ZrO2 [P42/nmc]
functional: r²SCAN, Reuss's bound at 300 K
Reuss bulk modulus at 300 K by r2SCAN: 169.0 GPa
experiment: ZrO2 (phase not stated): bulk modulus 212 GPa